{"formula": "Sc₂Al₂B₃N₇", "sg": "Imm2", "xc": "TASK", "calculated energy gap [eV]": 2.2}
{"formula": "TaAu₂Cu", "sg": "P4/mmm", "xc": "M06-SX", "calculated energy gap [eV]": 0.0}
{"formula": "Mg2Al2Se5", "sg": "P-3m1", "case": "at 2 GPa", "xc": "SCAN+rVV10", "calculated energy gap [eV]": 2.0}
{"formula": "Rh₃NiAl₄", "sg": "P4/mmm", "xc": "HSE06", "calculated energy gap [eV]": 0.0}
{"formula": "Ti6IrCo", "sg": "I4/mmm", "xc": "r2SCAN", "calculated energy gap [eV]": 0.0}
{"formula": "TiPdNi₄", "sg": "F4̄3m", "xc": "revTPSS", "calculated energy gap [eV]": 0.0}
{"formula": "In₃AlNAs₃", "sg": "P3m1", "case": "(0001)-plane biaxial strain: +1.2%", "xc": "vdW-DF", "calculated energy gap [eV]": 0.0}
{"formula": "Ga₂SbPAs₂", "sg": "Imm2", "xc": "HSEsol", "calculated energy gap [eV]": 0.0}